SnBaSc2O6 [R3]
functional: DFT-r2SCAN
CBM effective mass: 0.56 m0

Si2GeSn [P3m1], at 2 GPa
functional: LDA+SOC
remark: without LO-TO splitting
highest-frequency Γ mode without LO–TO splitting: 462 1/cm

Pd2AgCu [Fm-3m]
functional: WC
theoretical energy band gap: 0.00 eV

VTi3O8 [Immm], -0.5% uniaxial strain along [010]
functional: DFT-PBE
net magnetic moment μ: 0.08 μB/atom